Calculated properties

InGaZnO<sub>4</sub> in a low-density amorphous state at 4.75 g/cm³, Ga atom (bonded to 4 O at 1.84 to 1.90 Å), defect-free, quenched sample 2 / r²SCAN (remark: such values missed their lab check; a learned potential made the glass) / ⁷¹Ga NMR quadrupolar coupling parameter C_Q: 15.0 MHz / EFG asymmetry parameter η: 0.45